Crystal, Space group, Theory, Remark, Computed electronic band gap [eV]
CaZnO2, P4/mmm, DFT-HSE06, doubtful, 0.92